At the r2SCAN on HSE06 geometries level, interstitial P in zinc-blende InP (F-43m) (charge 0, spin 1/2, about Cs symmetry, nucleus: P with 1 P at 2.13 Å and 3 In at 2.52 to 2.62 Å, 2.13 Å from the atom with the most spin) (remark: the isotropic part lacks core polarization) shows an isotropic component of the phosphorus-31 hyperfine tensor of 41.7 MHz and a dipolar ³¹P hyperfine coupling T (A∥ = A_iso + 2T) of 69.7 MHz.

At the PBEsol on HSE06 geometries level, interstitial Ga in zinc-blende gallium phosphide (F-43m) (charge +2, spin 1/2, about Td symmetry, nucleus: P with 4 Ga at 2.34 to 2.37 Å, 5.96 Å from the atom with the most spin, mean of 12 alike) (remark: the isotropic part lacks core polarization; in a test radical the isotropic part was over 25% off the all-electron value) shows an isotropic component of the phosphorus-31 hyperfine tensor of 6.60 MHz and a dipolar ³¹P hyperfine coupling T (A∥ = A_iso + 2T) of 3.03 MHz.